Computed values

Q: What does r2SCAN meta-GGA give for a neutral Sr-on-Cu antisite (site 2 of 2) in SrCu3O4 in Cmmm (32-atom cell) (remark: doubtful)?
A: The average outward displacement of the defect's nearest neighbors is 0.139 Å and the largest displacement of a host atom is 0.339 Å.

Q: What does DFT-LDA give for substitutional Ga on the Zn site (site 1 of 2) in CdZn2Se3 in P3m1 (1-in-8 replacement) (remark: doubtful: it includes the strain energy of another functional's geometry)?
A: The ΔE_sub is 1.06 eV.

Q: What does r2SCAN meta-GGA give for substitutional Bi on the Sn site in Ag2FeSnS4 in Fmm2 (1-in-4 replacement) (remark: doubtful)?
A: The net μ_spin per cell is 0.406 μB and the highest spin magnetic moment among all atomic sites is 3.371 μB.

Q: What does r²SCAN+rVV10 give for Mn substituting for V (site 1 of 2) in V2NbMoTe8 in Pmm2 (1 in 4)?
A: The highest spin magnetic moment among all atomic sites is 3.547 μB.